{"formula": "Zr3SiC", "sg": "Pm-3m", "xc": "MACE-MPA-0 (machine-learned potential)", "volume [Å³ per atom]": 17.8}
{"formula": "Ga2AlN2As", "sg": "P3m1", "case": "at 6 GPa", "xc": "DFT-PBEsol", "density of states within about 0.4 eV of the Fermi level [states/eV per atom]": 0.148}